Simulation summary

| Formula | Case | Functional | Remark | Binding energy of the occupied level numbered 20 from the HOMO, degenerate sets counted once [eV] |
|---|---|---|---|---|
| gaseous ZnMe(NHtBu) | name: (tert-butylamido)(methyl)zinc | G0W0@ωB97X-D3(BJ)//ωB97X-D3(BJ) | not checked against measurements | 26.8 |